Calculated properties

compound  symmetry  system  method  calculated electronic band gap [eV]
BaIr2As2(100) slab  I4/mmm, no. 139  8.1 Å thin film  r2SCAN+D3(BJ)-ATM+SOC  0.00
LaLu7Si8O28  P1, no. 1  -  PBEsol  4.91